First-principles data

Task: estimate the r2SCAN+rVV10 result for an O atom (in a molecule with no bond to the surface; bonded to H and C; donating an H bond to O) of intact adsorbed EtCOOH on Si(100)-(2×1), with one OH and one H on each dimer, and every OH on the same side of the row (coverage 0.85 per nm²) (remark: the surface is metastable, as it has a lower form; at best metastable, as a reacted form is lower).
Answer: bonded O–H distance 1.00 angstrom, bonded O–C distance 1.32 angstrom, H···O distance of the donated hydrogen bond 1.65 angstrom and height relative to the topmost heavy atom of the surface before adsorption 1.6 angstrom

Task: estimate the r2SCAN+rVV10 result for a surface O atom (bonded to H and 2 Al, and to Al of the adsorbate; donating 2 H bonds to O; 0.1 Å below the adsorbate-free surface's top heavy atom) beside the adsorbed product of the step O-AlMe(OiPr)* + O3 → O-AlMe(OCMe2-OOOH)* (earlier: AlMe2(OiPr) monomer binds at O-H and loses Me as CH4) on hydroxylated (0001) surface of α-Al2O3 with a bridging OH density of 15.3 nm⁻² (adsorption density 0.73 nm⁻²) (remark: the product may have lower forms).
Answer: bonded O–H distance 0.98 angstrom, shortest O–Al bond length 1.87 angstrom, maximum bond distance r_max(O–Al) 1.95 angstrom, O–Al(ads) bond length 2.14 angstrom and minimum hydrogen–acceptor distance in hydrogen bonds donated to oxygen 1.99 angstrom